DFT results

According to RPBE on r2SCAN geometries, one impact of a neutral 8 eV He atom on clean W(100) surface (incident along the normal, on a line that passes 0.46 Å from W at the top and 1.80 Å from W 1.5 Å below the top, slab at 0 K, at the moment of the greatest force on the projectile) (remark: not checked against measurements; one trajectory, not a mean) has a potential energy relative to the slab at rest and the projectile at infinity of 7.50 eV. According to optB86b-vdW on r2SCAN geometries, Na hopping between interstitial positions in nickel monosilicide (NiSi) [Pnma, orthorhombic] (c > a > b) (remark: not checked against measurements) has an activation energy for migration in the [010] direction of 1.97 eV, a 3D migration barrier of 2.01 eV, a transition-state solution energy of Na, highest saddle, vs. elemental bulk Na of 5.85 eV, an energy cost of the true interstitial over the most stable form, where it replaces a host atom on its site of 0.60 eV and a diffusion barrier between interstitial sites, excluding paths that rest on a host atom's site of 1.77 eV. At the LDA level, the Co-decorated (10-11)[1-210] symmetric tilt grain boundary in hcp Ru (solute in place of Ru, solute density per area 2.53 nm⁻²) (remark: the functionals differ on the solute's moment) shows a magnetic moment of the Co solute of 0.00 μB. According to r²SCAN, an In atom (bonded to 4 O and 1 H; to 5 O without the defect; 1.99 Å from the defect) at an O vacancy holding one H (charge +1; as H on metal; the missing O was bonded to 2 In and 1 Ga; nearest metals Ga at 1.9 Å, In at 2.1 Å, In at 2.5 Å, Ga at 3.3 Å and In at 3.7 Å) in amorphous InGaZnO4 of low density (4.75 g/cm³) (remark: not checked against measurements; a learned potential made the glass; without the cell's charged background, about 0.2 eV higher per unit of positive charge; with the core hole its sign may differ) has an initial-state In 1s binding energy relative to the average for indium in the defect-free film of 1.29 eV and an initial-state In 1s core-level binding energy shift relative to the same atom in the defect-free structure of 0.79 eV. According to r2SCAN+rVV10, a free-standing (111) film of 4 cation layers cut from rhombohedral (R3) HfO2 (indexed on a 5.1 × 5.1 × 5.1 Å cell, bare, faces named by its polarization as cut) (remark: not checked against measurements; the film left that phase as it relaxed, and what it became depends on the search; the k-mesh can miss a band edge) has an ionization energy at the positive polar face of 5.49 eV, a VBM depth below the vacuum level of the negative polar face of 7.29 eV, an electron affinity (EA) on the face with positive polarisation charge of 2.13 eV, an electron affinity of the negative polar surface of 3.94 eV and a calculated E_gap (counting any surface states) of 3.35 eV. According to detailed balance with unit sticking on optB88-vdW//rev-vdW-DF2, H2* on Si-terminated Mo5Si3(110) (remark: the same calculation in rev-vdW-DF2 missed its lab check on binding energies) has a common logarithm of the desorption rate coefficient k_des in s⁻¹ at 200 °C of 11.3, a common logarithm of the desorption rate coefficient k_des in s⁻¹ at 300 °C of 11.2 and a common logarithm of the desorption rate coefficient k_des in s⁻¹ at 400 °C of 11.2. According to RPBE-D3//r2SCAN+rVV10, SiH4 adsorbed on bare β-Ga2O3(010) (coverage 0.73 per nm², reacted: split into SiH3 (on O) and H (on Ga), 1 Si-H bond opened) (remark: not checked against measurements; the surface is metastable, as it has a lower form; other products may be lower) has a reactive adsorption energy from the gas (negative if exothermic) of -1.92 eV. At the PBE0-D3(BJ) level, the gas-phase reaction TaCl4(OiPr) → TaCl4 + OiPr shows an interatomic distance from tantalum to the oxygen atom of the leaving ligand in the reactant of 1.809 Å, a summed Wiberg-Mayer bond order to the departing ligand of 1.23, a relaxed force constant of the dissociating bond of 481 N/m, a Bader charge of the leaving ligand in the reactant of -0.44 e and an electronic bond dissociation energy without fragment relaxation of 502 kJ mol⁻¹. At the ωB97M-V without VV10//ωB97X-D3(BJ) level, gaseous TaH2Cl3 (name: trichlorodihydridotantalum) shows a μ of 0.41 D. According to transition-state theory on ωB97M-V//PBE0-D3(BJ), the gas-phase reaction Si5H12 + HF → Si(SiH3)3F + SiH4 (remark: not checked against measurements; the barrier from the reactants' complex may be much higher) has a log10 of the pseudo-first-order rate constant in s⁻¹ at 100 Pa of co-reactant and 200 °C of -14.2, a log10 of the pseudo-first-order rate constant in s⁻¹ at 100 Pa of co-reactant and 300 °C of -10.9 and a log10 of the pseudo-first-order rate constant in s⁻¹ at 100 Pa of co-reactant and 400 °C of -8.6. According to unimolecular rate theory on CCSD(T)//PBE0-D3(BJ), gaseous SiFI3 (10 Pa in N2 carrier gas at 100 Pa) (remark: the same calculation in ωB97M-V missed its lab check on main-group rates) has a lg(k_upper / s⁻¹) at 100 °C, one-step unimolecular decomposition, sum over channels of -24.0, a lg(k_upper / s⁻¹) at 200 °C, one-step unimolecular decomposition, sum over channels of -16.0, a lg(k_upper / s⁻¹) at 300 °C, one-step unimolecular decomposition, sum over channels of -10.9, a lg(k_upper / s⁻¹) at 400 °C, one-step unimolecular decomposition, sum over channels of -7.4 and a minimum possible temperature for the overall single-step unimolecular decomposition rate to reach 0.01 s⁻¹ of 665 °C. At the r2SCAN+rVV10 level, the reaction BH3(g) → BH2* + H* (dissociative adsorption) at the two atoms of one dimer (bare Ge and bare Ge) on clean Ge(001)-(2×1) surface (slab model with a 2.56 nm² lateral cell) (remark: this method missed its lab check on barriers) shows an activation barrier from the adsorbed state of 0.13 eV and an ETS relative to separated reactants of -1.35 eV.